DFT results

Sb at the coincidence interface of Mo(110) with Ti-terminated TiN(111), one solute atom per 0.98 nm², matched at 14:13 surface cells, rotated by 0.8°, TiN strained by 0.2% and -2.7%
functional: r2SCAN meta-GGA
remark: not checked against measurements; an idealized interface, with no sites tried inside the TiN
free-surface segregation energy from a substitutional site in bulk Mo (negative if bound) (solute on the TiN fracture surface): -2.71 eV

HfZrO4 (Pc), La on Zr's site next to W on Hf's site, polar orthorhombic phase, Hf and Zr in alternate (001) planes, charge -1, spin 1, about C1 symmetry, nucleus: Hf with 7 O at 2.02 to 2.26 Å, 3.47 Å from the atom with the most spin
functional: PBEsol on HSE06 geometries
net spin on the atom (in its Voronoi cell): 0.005 electrons

w-aluminum nitride, iridium on the aluminum site, charge -2, spin 1, about C3v symmetry, nucleus: Ir with 4 N at 2.03 to 2.25 Å, part of the defect and with the most spin
functional: HSE06 hybrid DFT
remark: transition-metal guests' couplings missed their lab check; much of the isotropic part may be the PAW potential's error; the PAW potential made test molecules' isotropic parts too large; the orbital term is left out, and may be large; the isotropic part lacks core polarization; in a test radical the isotropic part was over 25% off the all-electron value
isotropic ¹⁹³Ir hyperfine coupling a: -45.3 MHz

the reaction Ni(CH2CHCH2)(Cp)* + H* → Ni(Cp)* + CH3CHCH2* on Al-terminated Ni2Al3(10-11)
functional: harmonic transition-state theory on rev-vdW-DF2
remark: this method missed its lab check on barriers; only an estimate, as no saddle converged
log10 of the forward rate constant in s⁻¹ (200 °C, per site at unit coverages): 0.7
log10 of the forward rate constant in s⁻¹ (300 °C, per site at unit coverages): 2.8
log10 of the forward rate constant in s⁻¹ (400 °C, per site at unit coverages): 4.3
log10 of the backward rate constant in s⁻¹ (300 °C, per site at unit coverages): -25.8

freestanding ZrO2 membrane with (001) faces and 6 cation layers, derived from the antipolar orthorhombic Pbca polymorph, 2 O replaced with 2 NH per face per 53 Å² surface unit cell, indices based on a 10.1 × 5.3 × 5.1 Å unit cell
functional: one-shot HSE06 on r2SCAN+rVV10 orbitals and geometries
remark: not checked against measurements
surface energy (mean of both faces, relative to the crystal and free NH3 and H2O at 0 K): 2.31 J/m2
energy relative to the bulk monoclinic (P21/c) phase and free NH3 and H2O at 0 K: 689.7 meV per cation
energy of the crystal that it was cut from relative to the bulk monoclinic (P21/c) phase: 54.5 meV per cation

CuAlP2Se6 monolayer, CuInP2S6 structure type, polarization up, relaxed from polar initial positions
functional: HSE06 on r2SCAN+rVV10 geometries
remark: not checked against measurements; another form is lower than the polar one
valence band maximum relative to the vacuum above (at K): -5.932 eV
conduction band minimum relative to the vacuum above (at Γ): -3.523 eV

α-Al2O3 (R-3c), Ca on Al's site next to F on O's site, charge -1, spin 1/2, about C1 symmetry, nucleus: F with 1 Al at 1.72 Å and 1 Ca at 2.09 Å, part of the defect, 2.66 Å from the atom with the most spin
functional: HSE06 hybrid DFT
remark: this charge is never the stable one; in a test radical the isotropic part was over 25% off the all-electron value
isotropic ¹⁹F hyperfine coupling a: 963 MHz
axial ¹⁹F hyperfine coupling b (A∥ = a + 2b): 122 MHz

bilayer of a-HfO2 on top of a-In2O3, O atom (bonded to 3 In at 2.03 to 2.16 Å; 3.0 Å from the defect's centre; 4.2 Å into the amorphous In2O3 from the interface) at an O vacancy (charge 0; 1.3 Å into the amorphous In2O3 from the interface) in a stack
functional: r2SCAN ΔSCF on HSE06 geometries
remark: atoms' shifts narrowly missed their lab check; one small model of the interface
core-level O 1s binding-energy shift (relative to the mean line inside the amorphous In2O3 without the defect): -0.78 eV

amorphous 2:1:3 indium-gallium-zinc oxide, H atom (neighbours In at 1.77 Å (which has 4 O); nearest O at 2.39 and 2.48 Å) at interstitial H (charge -1; as H on metal; nearest metals In at 1.8 Å, Zn at 2.4 Å, Zn at 2.5 Å, In at 2.8 Å and Zn at 3.0 Å)
functional: LAK on r2SCAN geometries
remark: such values missed their lab check, which had only other elements; a learned potential made the glass; usually not the lowest form at this charge
quadrupole coupling C_Q of ²H: 0.053 MHz
field-gradient asymmetry η: 0.04

the reaction TaF5* → TaF4* + F* on Si-terminated TaSi2(10-12) precovered with 7.9 Cl per nm², 1.53 nm² cell
functional: RPBE//rev-vdW-DF2
remark: the surface itself rearranges; counts from the reactant's rearranged layer; the top may be too high, as its layer is in a higher form than the reactant's; may include a further rebuilding of the surface; it binds differently on the clean surface
energy of the transition state less that on the clean surface, both relative to the gas: 2.15 eV

β-phase Ga2O3(010) surface after hydroxylation, with areal densities of 5.8 nm⁻² for terminal OH and 5.8 nm⁻² for bridging OH, reaction O-SnI3* + H2O → O-SnI2(OH)* + HI (co-reactant's ligand exchange; following O-H* + SnI4 → O-SnI3* + HI; the grafted Sn is bonded to one O and two OH of the surface), surface cell area 1.37 nm²
functional: HSE06-D3(BJ)//r2SCAN+rVV10
remark: r2SCAN+rVV10 missed its lab check on barriers; a higher saddle may lie on the way; the barrier may be largely the molecule's release from another site; the saddle covers only part of the step
activation barrier (from the adsorbed state): 1.34 eV
transition-state energy (relative to the separated reactants): 0.51 eV
overall barrier (largest rise from any state to a later one, desorption included): 1.71 eV

amorphous In-Ga-Zn oxide (In:Ga:Zn = 1:4:1), O atom (neighbours Ga at 1.82 Å (which has 4 O), Ga at 1.87 Å (4 O), Ga at 1.99 Å (5 O)), defect-free, quenched sample 1, 1 eV broadening, energy scale calibrated to ZnO's measured peak
functional: r2SCAN with half a core hole
remark: not checked against measurements; a learned potential made the glass
peak cross-section of the O K-edge absorption (1st of 2 peaks): 0.96 Mb
peak cross-section of the O K-edge absorption (2nd of 2 peaks): 1.34 Mb

Se-substituted polar orthorhombic Hf0.5Zr0.5O2 (Pca2_1) with Se on 1.56% of the anion sites, stress-free, one SQS (Hf16Zr16O63Se), homogeneous switching, polar layers become spacers and spacers become polar
functional: HSE06 on r2SCAN+rVV10 geometries
remark: not checked against measurements; may be too low, as this method's own top may lie elsewhere; another path to the same state is lower
switching barrier: 46.1 meV per formula unit

oxygen interstitial (O_i) in a-In-Ga-Zn-O with In:Ga:Zn = 4:2:3, at a site where it rests at charge 0 as a peroxide ion, with O bonded to In at 2.12 Å, In at 2.20 Å, In at 2.55 Å, and O bonded to Zn at 1.94 Å, In at 2.18 Å, Ga at 2.23 Å, Fermi level at the conduction band minimum, against ½O2
functional: r2SCAN meta-GGA
remark: a learned potential made the glass; not checked against measurements, and a related check on crystals missed; a single hole may be bound too weakly; one site in one model; includes a lasting rearrangement of the glass
formation energy (charge -1): 0.08 eV

hafnium oxide (Pca21), missing oxygen atom adjacent to yttrium on the hafnium site, lowest formation energy configuration for each q
functional: HSE06 hybrid DFT
remark: the supercell may bias an open shell's anisotropy; not checked against measurements
slope of the formation energy with tensile biaxial strain in the (001) plane (charge 0): -55 meV/%
slope of the formation energy with tensile strain under uniaxial stress along [100] (charge 0): -16 meV/%

bilayer of a-SiO2 on top of a-InGaZnO4, interstitial O (charge +2; 6.2 Å into the amorphous InGaZnO4 from the interface; nearest its centre are O at 0.0 Å, O at 1.4 Å and Zn at 2.0 Å) in a stack
functional: PBEsol on HSE06 geometries
remark: atoms' shifts narrowly missed their lab check; one small model of the interface; includes a wider rearrangement of the stack; an unsure alignment; atoms move off their sites
initial-state O 1s binding-energy shift caused by the defect (one atom 3.2 Å from the defect's centre, the highest in value of 3 sorts there): 0.43 eV
initial-state In 3d binding-energy shift caused by the defect (one atom 3.4 Å from the defect's centre): 0.20 eV
initial-state Zn 2p binding-energy shift caused by the defect (one atom 3.4 Å from the defect's centre): 0.45 eV
initial-state O 1s binding-energy shift caused by the defect (one atom 3.5 Å from the defect's centre): 0.24 eV

freestanding (111)-oriented HfO2 thin film 6 cation layers thick, cut from the ferroelectric orthorhombic Pca2_1 phase, polar axis ∥ c, 1×2 cell (90 Å²), per cell: 2 OH⁻ added on the (+) face, as many H⁺ on the (−) face, 2 mid-film Hf replaced by Y, 1 O vacancy
functional: r2SCAN on r2SCAN+rVV10 geometries
remark: not checked against measurements; sensitive to the arrangement of H; its sign can depend on which middle layer the dopants took
change on doping in the vacuum-level step (polarization's positive face minus polarization's negative face): -0.43 eV

2H-MoTe2:V (P63/mmc, [V] = 5.4×10²⁰ cm⁻³, 4.17% of Mo sites), bulk layered structure, periodically repeated neutral impurities, r2SCAN+rVV10 lattice of the pure host, spin-orbit coupling not included
functional: r2SCAN on r2SCAN+rVV10 geometries
remark: the same calculation in HSE06 missed its lab check
calculated change in the band gap on doping (between the host-like band edges): -0.030 eV

aluminum antimonide (F-43m), Sb recoil, PKA coordinated by 4 Al, 144-atom supercell, 0 K, recoil direction [0.17 -1 0.01], 48° from the direction to a bonded neighbor, impact parameter 1.8 Å with the Al atom 4.8 Å ahead
functional: r2SCAN molecular dynamics
remark: not checked against measurements
threshold displacement energy (for any lasting damage): 13.7 eV
threshold displacement energy (for a Frenkel pair, not necessarily of the struck atom): 13.7 eV

La/P-codoped Hf0.5Zr0.5O2 in the antipolar Pbca phase, 3.12 cation% La and 3.12 cation% P, cell and ions relaxed to zero stress, single Hf15Zr15LaPO64 SQS cell
functional: DFT-LDA
remark: not checked against measurements
shortest edge of the pseudocubic cell: 4.985 Å
middle edge of the pseudocubic cell: 5.054 Å
longest edge of the pseudocubic cell: 5.219 Å

the gas-phase ligand exchange CoCl2 + SiH2Cl2 → CoHCl + SiHCl3
functional: PW6B95-D3(BJ)//ωB97X-D3(BJ)
remark: not checked against measurements
reaction enthalpy at 298 K: 63.7 kJ/mol

bare wurtzite ZnO(10-10), band of the Hf-Cl stretch of Cl bonded to Hf (mixed with the antisymmetric Zn-O stretch of O bonded to Hf and three Zn; one mode per cell) at the reacting site after the step HfCl4 → HfCl3* + Cl*, 1.3 nm² cell
functional: rev-vdW-DF2
remark: not checked against measurements; the product may have lower forms; less sure, as it couples to atoms that were held
infrared intensity (per cell, field normal to the surface): 8.5 km/mol

amorphous MgSiO3, one Ne atom, at one cell's bottleneck, in a ring of 4 Mg, 1 Si and 5 O atoms, centred 2.02 Å from the nearest atom of the undisturbed glass, closest contact Ne to Mg 2.27 Å, at the transition state
functional: r2SCAN+rVV10
remark: a learned potential made the glass; bonds of the glass change; counted from a lower form of the glass
harmonic wavenumber of the guest with the glass held still (highest mode): 300 cm-1
harmonic wavenumber of the guest with the glass held still (2nd highest mode): 270 cm-1

amorphous In-Zn oxide (In:Zn = 1:2), Zn atom (with a share of the trapped electrons; neighbours O at 2.00, 2.08 and 2.24 Å; nearest metal Zn at 2.44 Å; 1.53 Å from the defect) at an O vacancy (charge 0; the missing O was bonded to 3 Zn; nearest metals Zn at 1.5 Å, Zn at 1.7 Å, Zn at 1.7 Å, Zn at 2.9 Å and Zn at 3.2 Å)
functional: LAK ΔSCF on r2SCAN geometries
remark: not checked against measurements; a learned potential made the glass
core-level Zn 2p binding-energy shift (relative to its element's mean in the defect-free film): 0.32 eV

V_N defect in the interface region of a-Al2O3 on a-Si3N4, site in the amorphous Si3N4 film, 3.1 Å off interface 2, CN = 3 (Si)
functional: r2SCAN meta-GGA
remark: one site in one model; one charge is only metastable; the glass itself may hold the carrier; the carrier is trapped on other atoms nearby; the same calculation in HSE06 missed its lab check
transition level above valence band of amorphous Si3N4 (+3/+2): -0.28 eV

gaseous W(CO)4, name: tetracarbonyltungsten
functional: PBE0-D3(BJ)//ωB97X-D3(BJ)
adiabatic electron affinity: 2.03 eV

P monomer on Ir(100)
functional: RPBE
remark: the same calculation in r2SCAN+rVV10 missed its lab check on barriers
hopping diffusion barrier in the easiest direction: 1.144 eV

GaAs(110) slab, initially bare, with O surface coverage of 2.2 atoms per square nanometre, removal of one surface atom as GaO(g), surface unit cell of 1.35 nm²
functional: rev-vdW-DF2//r2SCAN+rVV10
remark: not checked against measurements; a rebuilt layer, which a real surface needn't reach; an upper bound
removal energy (at the easiest site found, with any ligands taken from the surface): 5.78 eV

Si-C scission of SiF3-CH2Cl by OH⁻ in water, modelling a low-k film before or after plasma exposure, 1 M etchant, 3 more waters treated explicitly, associative channel
functional: PBE0-D3(BJ)/SMD//B3LYP-D4
remark: this method missed its lab check; the change with temperature is unreliable
log10 of the Eyring rate per bond in s⁻¹ (80 °C, 1 mol/L of etchant): -5.6

hexagonal gallium nitride, manganese on the gallium site adjacent to aluminum on the gallium site, charge +1, spin 3/2, about C1 symmetry, nucleus: Ga with 4 N at 1.93 to 2.00 Å, 3.22 Å from the atom with the most spin
functional: HSE06 hybrid DFT
remark: the isotropic part lacks core polarization
principal ⁶⁹Ga hyperfine value (smallest in size): 25.8 MHz
principal ⁶⁹Ga hyperfine value (middle in size): 26.2 MHz
principal ⁶⁹Ga hyperfine value (largest in size): 31.0 MHz

ligand-exchange equilibrium [NbO(C3H2O4)(OH)(H2O)2] + C3H4O4 ⇌ [NbO(C3H2O4)(C3H3O4)(H2O)2] + H2O in water, ligand, in any protonation state: malonate
functional: PBE0-D3(BJ)/SMD//B3LYP-D4 with no outer waters
remark: not checked against measurements, and ωB97M-V/SMD's mean absolute error on binding constants is 9.3 log units
log10 of the equilibrium constant at 25 °C: 0.5

amorphous 3:1:1 indium-gallium-zinc oxide, O atom (of a hydroxyl; neighbours Zn at 2.10 Å (which has 5 O), In at 2.21 Å (4 O), In at 2.30 Å (6 O); H at 0.968 Å; 0.97 Å from the defect) at interstitial H (charge -1; as a hydroxyl; nearest metals Zn at 2.4 Å, Zn at 2.7 Å, In at 2.7 Å, In at 2.9 Å and In at 2.9 Å)
functional: HSE06 on r2SCAN geometries
remark: such values missed their lab check; a learned potential made the glass; metals trap two of the electrons, and in HSE06 such forms are almost never as stable as charge +1; includes a lasting rearrangement of the glass
quadrupole coupling C_Q of ¹⁷O: -6.31 MHz
field-gradient asymmetry η: 0.30